Computed values

r2SCAN meta-GGA gives brittle cleavage parallel to the (110) crystallographic plane of cadmium telluride (CdTe) (space group #216) (both surfaces Cd–Te terminated, initial interplanar distance 2.32 Å at the cleavage plane) a cohesive stress at a rigid separation of 0.15 Å of 3.46 GPa, a cohesive stress at a rigid separation of 0.3 Å of 5.48 GPa, a cohesive stress at a rigid separation of 0.45 Å of 6.45 GPa, a cohesive stress at a rigid separation of 0.6 Å of 6.71 GPa, a cohesive stress at a rigid separation of 0.8 Å of 6.37 GPa and a cohesive stress at a rigid separation of 1.05 Å of 5.40 GPa. HSE06-D3(BJ)//r²SCAN+rVV10 predicts that the reaction phenol → OPh* + H* (by O-H scission, opening one of the surface's Si-O bonds) on a-SiO₂ (4.1 OH/nm²) (1.45 nm² of surface per supercell) (remark: not checked against measurements; one patch of a glass that a learned potential made; the slab has a lower form) has a reaction energy with the products still adsorbed, referenced to the separated reactants of -0.86 eV.